DFT results

[DD-r²SCANH] KN₂O₂SF₅ (space group #11), P(S), 1 in 4 (remark: doubtful): computed largest energy gap near the Fermi level = 5.691 eV
[PBEsol] Ga₂IrBa (space group #194), neutral Irᵢ, 32-atom cell: mean density of states in a window of roughly ±0.4 eV centred on EF = 0.595 states/eV per atom
[vdW-DF2] IrRuO₄ (space group #65): mean density of states in a window of roughly ±0.2 eV centred on EF = 0.470 states/eV per atom
[vdW-DF3-opt2] AlAuSc (space group #190), neutral V(Al), 36-atom cell: mean density of states in a window of roughly ±0.4 eV centred on EF = 0.498 states/eV per atom
[WC] GaAs, W(Ga), 1 in 16 (remark: doubtful: it includes the strain energy of another functional's geometry): energy of substitution = 3.54 eV
[SCAN+rVV10] Mn6Si3Ge (space group R3m): total magnetic moment per atom = 1.56 μB/atom
[HSE06] MgBaS₂ (space group #62), (001) face, 6.9 Å film: nearest-neighbor distance averaged over all atoms = 2.552 angstrom, slab thickness between the outermost nuclei = 5.583 angstrom, shortest interatomic distance d_min = 2.366 angstrom
[HSE06] Al₄AgNiCo₂ (space group #12), Zn(Co), 1 in 8: mean density of states in a window of roughly ±0.4 eV centred on EF = 0.201 states/eV per atom, spin polarization near EF = -10.59 %, cell spin magnetic moment = 9.064 μB, maximum local spin moment = 1.495 μB
[r²SCAN+rVV10] Ga₆Ni₂Co (space group #164), neutral V(Ni), 36-atom cell: mean density of states in a window of roughly ±0.4 eV centred on EF = 0.481 states/eV per atom
[HSE12s] Au₅Co (space group #123), (110) face, 8.1 Å film (remark: doubtful: it includes the strain energy of another functional's geometry): surface energy per unit area = 1.09 J/m2
[r²SCAN] MgSnZn2O4 (space group Cm): unit-cell edge length a = 12.20 angstrom, b-axis lattice constant = 3.341 angstrom, lattice constant c = 5.583 angstrom, ρ_calc = 5.373 g/cm³, nearest-neighbor distance averaged over all atoms = 1.993 angstrom, conventional unit cell angle β = 113.4 deg
[PBEsol] InAgMg₂Se₄ (space group #121): electron effective mass = 0.12 m₀
[r²SCAN] Nb₂TaHf₃C₆ (space group #12), (010) face, 4.8 Å film: work function = 3.74 eV
[N12-SX] Al2BAs3 (space group I-4m2), (100) surface, 7.5 Å film: computed Eg^dir = 1.557 eV
[PBEsol] Ga₂CaO₄ (space group #227), Cd(Ca), 1 in 4: energy of substitution = 3.53 eV
[r²SCAN+D3(BJ)] LuH₂Br (space group #166), nanosheet, 2 layers: CBM depth below vacuum = 3.03 eV
[PET-OMat-S (machine-learned potential)] InMgSrBa (space group #216), Zn(Mg), 1 in 8: energy of substitution = -0.21 eV
[LDA] Al₂Sc₂Y₃N₇ (space group #12), S(N) (next to 3 Al and 3 Y), 1 in 21 (remark: doubtful: it includes the strain energy of another functional's geometry): energy of substitution = 0.48 eV
[HSE06] PdY₂Ge₂ (space group #127), neutral Pd(Y), 30-atom cell: mean density of states in a window of roughly ±0.4 eV centred on EF = 0.430 states/eV per atom
[HSE06] Pt₂YBaP₂ (space group #164), (112̄0) face, 8.2 Å film (remark: doubtful: it includes the strain energy of another functional's geometry): surface energy per unit area = 1.14 J/m2
[LDA] BeZnS2, (11-20) film, about 7 Å thick ({110} on the underlying cubic axes), with Se for the outermost S: CBM depth below vacuum = 3.21 eV
[r²SCAN+SOC] Sn₅In₄ (space group #12), (010) face, 9.6 Å film: work function = 4.09 eV
[HSE06] Ba2Au4Sn3Sb (space group C222), Cs substituting for Ba, 1 in 6: mean density of states in a window of roughly ±0.4 eV centred on EF = 0.410 states/eV per atom
[HISS] Ga₂PBi (space group #122), (110) face, 8.3 Å film: IP = 5.13 eV